DFT results

With PBE+D3(BJ), we obtain for Hf2ZrTiS8 (C2/m, monoclinic) a mean atomic volume of 21 Å3/atom.
Calculations on ordered HgTe0.25Se0.75 (P-43m, cubic) with Stillinger-Weber (force field) yield a mean atomic volume of 29 Å3/atom.